{"formula": "BaGe2As2", "sg": "P42mc", "case": "valence-band holes", "xc": "HSE06 + spin-orbit coupling", "Seebeck coefficient S at room temperature and doping concentration 1e+18 cm⁻³ [μV K⁻¹]": 325, "Seebeck coefficient S at room temperature and doping concentration 1e+19 cm⁻³ [μV K⁻¹]": 146, "Seebeck coefficient S at room temperature and doping concentration 1e+20 cm⁻³ [μV K⁻¹]": 43}
{"formula": "PbPt5Si", "sg": "P4/mmm", "case": "conduction-band electrons", "xc": "r²SCAN + spin-orbit coupling", "remark": "The undoped crystal's own electrons and holes change the coefficient by 10 μV/K or more up to 10²¹ per cm³ at 300 K, up to 10²¹ at 600 K and up to 10²¹ at 900 K, and the second set's often at heavier doping and lower temperature too. Those values hang on the overlap, and on giving electrons and holes the same relaxation time. HSE06 gives these bands no gap", "Seebeck coefficient S at room temperature and doping concentration 1e+18 cm⁻³ [μV K⁻¹]": -5, "Seebeck coefficient S at room temperature and doping concentration 1e+19 cm⁻³ [μV K⁻¹]": -5, "Seebeck coefficient S at room temperature and doping concentration 1e+20 cm⁻³ [μV K⁻¹]": -4, "Seebeck coefficient S at room temperature and doping concentration 1e+21 cm⁻³ [μV K⁻¹]": -4}
{"formula": "Y2P4O13", "sg": "C2221", "case": "valence-band holes", "xc": "r²SCAN + spin-orbit coupling", "Seebeck coefficient S at room temperature and doping concentration 1e+18 cm⁻³ [μV K⁻¹]": 702, "Seebeck coefficient S at room temperature and doping concentration 1e+19 cm⁻³ [μV K⁻¹]": 504, "Seebeck coefficient S at room temperature and doping concentration 1e+20 cm⁻³ [μV K⁻¹]": 306, "Seebeck coefficient S at room temperature and doping concentration 1e+21 cm⁻³ [μV K⁻¹]": 118}
{"formula": "alpha-alane", "case": "valence-band holes", "xc": "r²SCAN + spin-orbit coupling", "Seebeck coefficient S at room temperature and doping concentration 1e+18 cm⁻³ [μV K⁻¹]": 817, "Seebeck coefficient S at room temperature and doping concentration 1e+19 cm⁻³ [μV K⁻¹]": 619, "Seebeck coefficient S at room temperature and doping concentration 1e+20 cm⁻³ [μV K⁻¹]": 421, "Seebeck coefficient S at room temperature and doping concentration 1e+21 cm⁻³ [μV K⁻¹]": 222}